{"formula": "CuZn8", "sg": "I4/mmm", "case": "(100) surface, 8.0 Å film", "xc": "r²SCAN", "work function [eV]": 4.27}
{"formula": "tetragonal LaBa4O5", "sg": "I4", "case": "(100) face, 8.5 Å film", "xc": "HSE06", "work function [eV]": 2.43}
{"formula": "monoclinic TaRb2F2Br4", "sg": "C2/m", "case": "(110) face, 5.9 Å film", "xc": "HSE03+SOC", "work function [eV]": 3.78}
{"formula": "tetragonal MnZrGe", "sg": "I4/mmm", "case": "(100) face, 11.3 Å film", "xc": "PBEsol", "work function [eV]": 4.19}
{"formula": "tetragonal SnAu3Pd4", "sg": "I4/mmm", "case": "(100) face, 6.3 Å film", "xc": "r²SCAN", "work function [eV]": 4.93}
{"formula": "tetragonal Al2Cu4Y", "sg": "I4/mmm", "case": "(101) face, 4.0 Å film", "xc": "r²SCAN", "work function [eV]": 4.67}
{"formula": "rhombohedral CuPt3", "sg": "R-3m", "case": "(10-10) face, 6.3 Å film", "xc": "HSE06", "work function [eV]": 5.61}
{"formula": "orthorhombic Zn6Zr5Y", "sg": "Immm", "case": "(001) face, 7.1 Å film", "xc": "HSE06", "work function [eV]": 4.13}